{"compound": "monoclinic HfO2", "space_group": "P21/c", "system": "N migration by the vacancy mechanism, path: the lowest for long-range travel along one line, on O's site, paired with a vacancy of O, charge +1", "method": "HSE06 hybrid DFT", "remark": "a rival form or path lies close; not checked against measurements", "migration volume ΔVm = ∂Em/∂P [Å^3]": -2.6, "dE_m/dε for in-plane biaxial strain, (001) plane (ε > 0 in tension) [meV/%]": 23, "strain derivative of the migration barrier for uniaxial stress along [100] (tensile strain positive) [meV/%]": 12}
{"compound": "4H-carborundum", "space_group": "P63mc", "system": "V_{Si}-mediated As_{Si} diffusion, path: the lowest for long-range travel, charge +1", "method": "r2SCAN meta-GGA", "remark": "a change of spin could lower the barrier; a rival form or path lies close; not checked against measurements", "migration volume ΔVm = ∂Em/∂P [Å^3]": 9.9, "dE_m/dε for in-plane biaxial strain, (001) plane (ε > 0 in tension) [meV/%]": -136, "lower limit over orientations of the slope of hopping barrier versus tensile strain, uniaxial loading along [100] [meV/%]": -139, "maximum strain derivative of the migration barrier over orientations, uniaxial stress along [100] (tensile strain positive) [meV/%]": 115}
{"compound": "α-aluminium oxide", "space_group": "R-3c", "system": "Br interstitial migration, path: the lowest for long-range travel, charge +1", "method": "DFT (PBEsol)", "remark": "a rival form or path lies close; not checked against measurements", "migration volume ΔVm = ∂Em/∂P [Å^3]": -1.1, "dE_m/dε for in-plane biaxial strain, (001) plane (ε > 0 in tension) [meV/%]": 202, "lower limit over orientations of the slope of hopping barrier versus tensile strain, uniaxial loading along [100] [meV/%]": 1, "maximum strain derivative of the migration barrier over orientations, uniaxial stress along [100] (tensile strain positive) [meV/%]": 205}
{"compound": "C54 TiSi2", "space_group": "Fddd", "system": "Cr migration by the vacancy mechanism, path: the lowest for long-range travel along one line, on Ti's site, paired with a vacancy of Ti", "method": "DFT (PBEsol)", "remark": "a rival form or path lies close; not checked against measurements", "migration volume ΔVm = ∂Em/∂P [Å^3]": 8.4, "dE_m/dε for in-plane biaxial strain, (001) plane (ε > 0 in tension) [meV/%]": -122, "strain derivative of the migration barrier for uniaxial stress along [100] (tensile strain positive) [meV/%]": -50}
{"compound": "wurtzite gallium mononitride", "space_group": "P63mc", "system": "V_{Ga}-mediated Fe_{Ga} diffusion, path: the lowest for long-range travel within one plane, charge -3", "method": "HSE06 hybrid DFT", "remark": "a rival form or path lies close; not checked against measurements", "migration volume ΔVm = ∂Em/∂P [Å^3]": -3.0}
{"compound": "diamond-cubic Ge", "space_group": "Fd-3m", "system": "Pt migration by the interstitial mechanism, path: the lowest for long-range travel, charge 0", "method": "r2SCAN meta-GGA", "remark": "this method missed its lab check", "migration volume ΔVm = ∂Em/∂P [Å^3]": -2.7, "lowest slope of migration energy vs. tensile biaxial strain in the (001) plane among hop orientations [meV/%]": 13, "biaxial strain sensitivity of the activation energy for migration, (001) plane, tension positive, signed maximum over orientations [meV/%]": 22, "lower limit over orientations of the slope of hopping barrier versus tensile strain, uniaxial loading along [110] [meV/%]": -14, "maximum strain derivative of the migration barrier over orientations, uniaxial stress along [110] (tensile strain positive) [meV/%]": 36}
{"compound": "ordered Hf0.5Zr0.5O2", "space_group": "Pc", "system": "In interstitial migration, an ordered alloy, path: the lowest for long-range travel along one line, charge +3", "method": "DFT (PBEsol)", "remark": "depends on the cell's size; a rival form or path lies close; not checked against measurements", "migration volume ΔVm = ∂Em/∂P [Å^3]": 0.9, "dE_m/dε for in-plane biaxial strain, (001) plane (ε > 0 in tension) [meV/%]": -27, "strain derivative of the migration barrier for uniaxial stress along [100] (tensile strain positive) [meV/%]": -32}
{"compound": "wurtzite AlN", "space_group": "P63mc", "system": "In migration by the vacancy mechanism, path: the lowest for long-range travel within one plane, on Al's site, paired with a vacancy of Al, charge -3", "method": "HSE06 hybrid DFT", "remark": "a rival form or path lies close; not checked against measurements", "migration volume ΔVm = ∂Em/∂P [Å^3]": -1.7, "dE_m/dε for in-plane biaxial strain, (001) plane (ε > 0 in tension) [meV/%]": 140, "lower limit over orientations of the slope of hopping barrier versus tensile strain, uniaxial loading along [100] [meV/%]": -12, "maximum strain derivative of the migration barrier over orientations, uniaxial stress along [100] (tensile strain positive) [meV/%]": 162}
{"compound": "elemental silicon-I", "system": "Zr interstitial migration, path: the lowest for long-range travel, charge +1", "method": "DFT (PBEsol)", "remark": "a change of spin could lower the barrier; the same calculation in r2SCAN missed its lab check", "migration volume ΔVm = ∂Em/∂P [Å^3]": 6.8, "lowest slope of migration energy vs. tensile biaxial strain in the (001) plane among hop orientations [meV/%]": -52, "biaxial strain sensitivity of the activation energy for migration, (001) plane, tension positive, signed maximum over orientations [meV/%]": -38, "lower limit over orientations of the slope of hopping barrier versus tensile strain, uniaxial loading along [110] [meV/%]": -91, "maximum strain derivative of the migration barrier over orientations, uniaxial stress along [110] (tensile strain positive) [meV/%]": 56}